Within GGA-PBEsol, tetragonal SiIn (I-4m2) is found to have a density of states N(E) averaged over approximately E_F ± 0.2 eV of 0.467 states/eV per atom and an average electron speed at the Fermi level of 10.51 10⁵ m/s. tetragonal NaTaSO2 (P4/mmm) (-2% biaxial strain in the (110) plane) was studied in GW (G0W0 from PBE), where its calculated E_gap equals 2.17 eV. orthorhombic CoPt3Al2 intermetallic (Pmma) was studied in GGA-PBE, where its net magnetic moment μ equals 0.00 Bohr magnetons per atom. Within revPBE, SnSi2 (P6/mmm) (at 3 GPa) (remark: doubtful: it includes the strain energy of another functional's geometry) is found to have an enthalpy with the Imma phase taken as zero of 243.2 meV per atom. Within GFN1-xTB (tight binding), HfTi3O8 (Cmmm) (+1% uniaxial strain along [100]) is found to have a mean atomic volume of 9.7 A^3/atom. Within PET-OMat-S (machine-learned potential), rhombohedral CdNiSeTe (R3m) is found to have a Voigt–Reuss–Hill shear modulus of 7.99 GPa, an isotropic Young's modulus in the Voigt–Reuss–Hill (VRH) scheme of 22.78 GPa, an elastic constant C11 of 57.84 GPa, an elastic constant C12 of 42.52 GPa, an elastic constant C13 of 46.74 GPa and an elastic constant C33 of 82.25 GPa. Within GGA-PBEsol, Hg2AsF (R3m) (remark: doubtful) is found to have an average electron speed at the Fermi level of 5.273 10⁵ m/s. orthorhombic SrLaCuO4 (strontium lanthanum copper oxide) (Cmcm) was studied in GGA-PBEsol, where its mean atomic volume equals 12.9 A^3/atom. trigonal ordered In0.5Ga0.5S0.25Se0.75 (P3m1) (-1% uniaxial strain along [11-20]) was studied in PBEsol+D3, where its E(ε) − E(0) equals 0.535 meV per atom and its uniaxial stress (+ tensile, − compressive) equals -0.704 GPa. Within PET-MAD-S 1.6 (machine-learned potential), tetragonal GeSc2Te4 (I-4m2) is found to have a mean atomic volume of 29.5 A^3/atom. Within rigid-ion Morse (force field), trigonal gadolinium aluminate (P3m1) (remark: doubtful: it relaxed to a cell whose proportions differ from the given one's by over 8%; without LO-TO splitting) is found to have an ω_max(Γ) of 732 1/cm. Within r²SCAN, monoclinic Sc4Al3N7 (scandium aluminum nitride) (Cm) (remark: doubtful: it includes the strain energy of another functional's geometry) is found to have a ΔE_f of -1.78 eV/atom.